bare (-111) surface of monoclinic HfO₂, C atom (bonded to H, O and 2 C) of intact adsorbed iPrOH, adsorbed at an areal density of 0.76/nm²
functional: r²SCAN ΔSCF on r²SCAN+rVV10 geometries
remark: not checked against measurements
core-level C 1s binding-energy shift (relative to C bonded to H, O and 2 C in gaseous iPrOH): -0.34 eV
initial-state part of the C 1s shift (relative to C bonded to H, O and 2 C in gaseous iPrOH): 0.97 eV
final-state (screening) part of the C 1s shift (relative to C bonded to H, O and 2 C in gaseous iPrOH): -1.31 eV

bare non-crystalline Al₂O₃, C atom (in C2H6Al; bonded to 3 H and Al, and to Al of the surface) of reacted AlMe3 (split into C2H6Al (on Al and O) and CH3 (on Al)), adsorbed at an areal density of 0.90/nm²
functional: PBEsol ΔSCF on r²SCAN+rVV10 geometries
remark: not checked against measurements; one small patch, and a learned potential made the glass; other products may be lower
core-level C 1s binding-energy shift (relative to C bonded to 3 H and Al in gaseous AlMe3): 1.07 eV

α-cristobalite SiO₂(101) surface with 4.9 single silanol groups per nm², C atom (in C12H31AlN3; bonded to 2 H, N and C; C-N 1.51 Å, C-C 1.51 Å; one of 2 alike) of reacted Al(NEt2)3 (turned into C12H31AlN3 (with H from the slab, on O)), adsorbed at an areal density of 0.61/nm²
functional: PBEsol ΔSCF on r²SCAN+rVV10 geometries
remark: not checked against measurements; other products may be lower
core-level C 1s binding-energy shift (relative to C bonded to 2 H, N and C in gaseous Al(NEt2)3): 0.71 eV

Ir(111)-(2×2)-O (θ = 1/4, fcc sites), C atom (in CHO; bonded to H and O, and to O of the surface) of reacted HCHO (split into CHO (on Ir and O) and H (on Ir)), adsorbed at an areal density of 0.98/nm²
functional: r²SCAN ΔSCF on r²SCAN+rVV10 geometries
remark: not checked against measurements; other products may be lower
core-level C 1s binding-energy shift (relative to C bonded to 2 H and O in gaseous HCHO, after adding the adsorbate-free surface's work function): -1.94 eV
initial-state part of the C 1s shift (relative to C bonded to 2 H and O in gaseous HCHO, after adding the adsorbate-free surface's work function): 2.02 eV
final-state (screening) part of the C 1s shift (relative to C bonded to 2 H and O in gaseous HCHO, after adding the adsorbate-free surface's work function): -3.96 eV

bare (0001) β-Si₃N₄, C atom (in C5H7O2; bonded to 3 H and C; one of 2 alike) of reacted acetylacetone (enol) (split into C5H7O2 (on N and Si) and H (on N)), adsorbed at an areal density of 0.67/nm²
functional: HSE06 ΔSCF on r²SCAN+rVV10 geometries
remark: not checked against measurements; the surface is metastable, as it has a lower form; other products may be lower
core-level C 1s binding-energy shift (relative to C bonded to 3 H and C in gaseous Hacac, 1.49 Å from its heavy neighbour): -1.16 eV

Si(100)-(2×1) with the dangling bond of every dimer atom saturated by one Cl, C atom (in C4H8O; bonded to 2 H and 2 C; one of 2 alike) of reacted butanal (inserted into a surface Si-Si bond), adsorbed at an areal density of 0.85/nm²
functional: HSE06 ΔSCF on r²SCAN+rVV10 geometries
remark: not checked against measurements; other products may be lower
core-level C 1s binding-energy shift (relative to C bonded to 2 H and 2 C in gaseous butanal, 1.52 and 1.52 Å from its heavy neighbours): -1.13 eV

uncovered (110) face of molybdenum, C atom (bonded to H, 2 C and Co; one of 5 alike) of intact adsorbed CoCp(CO)2, adsorbed at an areal density of 0.89/nm²
functional: r²SCAN ΔSCF on r²SCAN+rVV10 geometries
remark: not checked against measurements
core-level C 1s binding-energy shift (relative to C bonded to H, 2 C and Co in gaseous CoCp(CO)2, after adding the adsorbate-free surface's work function): -1.63 eV
initial-state part of the C 1s shift (relative to C bonded to H, 2 C and Co in gaseous CoCp(CO)2, after adding the adsorbate-free surface's work function): 0.80 eV
final-state (screening) part of the C 1s shift (relative to C bonded to H, 2 C and Co in gaseous CoCp(CO)2, after adding the adsorbate-free surface's work function): -2.43 eV

Ru(0001) with one hcp-bound O atom per four top-layer Ru atoms (2×2 periodicity), C atom (bonded to 3 C and Ru; one of 2 alike) of intact adsorbed tricarbonyl(2,3-dimethylbutadiene)ruthenium, adsorbed at an areal density of 0.99/nm²
functional: PBEsol ΔSCF on r²SCAN+rVV10 geometries
remark: not checked against measurements; at best metastable, as a reacted form is lower
core-level C 1s binding-energy shift (relative to C bonded to 3 C and Ru in gaseous Ru(dmbd)(CO)3, after adding the adsorbate-free surface's work function): -0.88 eV

clean Si-Co-Si trilayer-terminated CoSi₂(111), C atom (bonded to 3 H and Al; one of 2 alike) of intact adsorbed AlMe2Cl, adsorbed at an areal density of 0.91/nm²
functional: r²SCAN ΔSCF on r²SCAN+rVV10 geometries
remark: not checked against measurements; at best metastable, as a reacted form is lower
core-level C 1s binding-energy shift (relative to C bonded to 3 H and Al in gaseous AlMe2Cl, after adding the adsorbate-free surface's work function): -2.11 eV
initial-state part of the C 1s shift (relative to C bonded to 3 H and Al in gaseous AlMe2Cl, after adding the adsorbate-free surface's work function): 0.06 eV
final-state (screening) part of the C 1s shift (relative to C bonded to 3 H and Al in gaseous AlMe2Cl, after adding the adsorbate-free surface's work function): -2.17 eV

nitrided SiO2 on 4H-SiC(11-20), C atom (bonded to 3 Si at 1.79 to 1.80 Å; 0.0 Å from the defect's centre; 0.7 Å into the 4H-SiC from the interface) at a C dangling bond (backed by three Si) (charge -1; 0.7 Å into the 4H-SiC from the interface) in a stack
functional: PBEsol ΔSCF on HSE06 geometries
remark: atoms' shifts narrowly missed their lab check; one small model of the interface
core-level C 1s binding-energy shift (relative to the mean line inside the 4H-SiC without the defect): -1.89 eV
initial-state part of the C 1s shift (relative to the mean line inside the 4H-SiC without the defect): -1.91 eV
final-state (screening) part of the C 1s shift (relative to the mean line inside the 4H-SiC without the defect): 0.02 eV

clean RuAl(110), C atom (bonded to H, 2 C and Ru; one of 4 alike) of intact adsorbed (benzene)(1,3-cyclohexadiene)ruthenium, adsorbed at an areal density of 1.00/nm²
functional: PBEsol ΔSCF on r²SCAN+rVV10 geometries
remark: not checked against measurements; partly dissociated, with a bond stretched by over 18%; at best metastable, as a reacted form is lower
core-level C 1s binding-energy shift (relative to C bonded to H, 2 C and Ru in gaseous Ru(C6H6)(chd), 1.41, 1.42 and 2.21 Å from its heavy neighbours, after adding the adsorbate-free surface's work function): -1.22 eV

clean NiAl(110), C atom (bonded to 3 H and C; 4.0 Å above the adsorbate-free surface's top heavy atom) of intact adsorbed iPrOH, adsorbed at an areal density of 1.08/nm²
functional: PBEsol ΔSCF on r²SCAN+rVV10 geometries
remark: not checked against measurements; the hole is probably overscreened in this small cell; a charge-transfer final state, so the main line may lie higher
core-level C 1s binding-energy shift (relative to C bonded to 3 H and C in gaseous iPrOH, after adding the adsorbate-free surface's work function): 0.16 eV

beta-Ga2O3 (space group C2/m), C on O's site, charge -2, on the O site with 4 Ga at 1.87 to 2.07 Å, atom: C with 4 Ga at 1.86 to 1.95 Å, part of the defect
functional: HSE06 ΔSCF on r²SCAN geometries
remark: such values missed their lab check
core-level C 1s binding-energy shift (relative to interstitial C at charge +4): -12.59 eV